DFT results

According to HISS, N_O in low-density a-InGaZnO₄ (4.75 g/cm³) (O site with Ga–O = 1.83 Å and In–O = 2.10, 2.21 Å before defect formation, E_F = E_CBM, chemical potentials from ½N₂ and ½O₂) (remark: a learned potential made the glass; not checked against measurements, and a related check on crystals missed; one site in one model) has a defect formation energy E^f[X^q] for q = +1 of 7.08 eV and a defect formation energy E^f[X^q] for q = -1 of 3.95 eV.
At the HSE06+D3(BJ)//r2SCAN+rVV10 level, a 6-atom Mo cluster on α-cristobalite SiO2(101) with 4.9 single silanols per nm² (lowest form found, unreacted with the surface) (remark: the same calculation in r2SCAN+rVV10 missed its lab check; may include a change of the surface itself; rests on an intact structure that is metastable against reacting with the surface; the program warned about an electronic state) shows a per-atom dissociation energy of the supported cluster into isolated adatoms of 2.31 eV.
At the rev-vdW-DF2//r2SCAN+rVV10 level, the reaction N2H4 → NHNH2* + H* (dissociative adsorption) on O-precovered Ru(0001) (0.25 ML, hcp hollows, 2×2 overlayer) (periodic surface cell, 1.01 nm²) (remark: not checked against measurements) shows a ΔE_ads before reaction (negative if bound) of -1.66 eV, an energy of the product relative to the separated reactants of -1.26 eV and an energy change from the separated reactants to the product, at the best site located of -2.09 eV.